At the ωB97X-D3(BJ) level, the bimolecular gas-phase exchange Sn(C2H5)(CH3)3 + Zn(C2H5)2 → Sn(C2H5)2(CH3)2 + Zn(C2H5)(CH3) shows a Sn–C bond distance (reacting bond, first reactant) of 2.14 Å, a Mayer's bond order for the reacting tin-carbon bond in the first-listed reactant of 1.03, a Hirshfeld stockholder charge of the first reactant's tin atom of 0.51 e, a length of the zinc–carbon bond that reacts in the second reactant of 1.96 Å, a MBO of the reacting Zn–C bond in reactant 2 of 0.97 and a Hirshfeld charge at the Zn center of the second reactant of 0.48 e.